DFT results

When VCu3 (Fm-3m) is calculated with PBEsol+DMFT, the calculated band gap is 0.00 eV.
When Cs3WO3F3 (R3) is calculated with mBEEF, the calculated band gap is 4.93 eV.
When LiO8 (Cm) (pressure: 3 GPa) is calculated with r²SCAN+D3(BJ), the calculated band gap is 0.00 eV.
We ran DFT-r2SCAN on high-temperature tetragonal niobium oxide phosphate and found that its calculated band gap is 3.73 eV.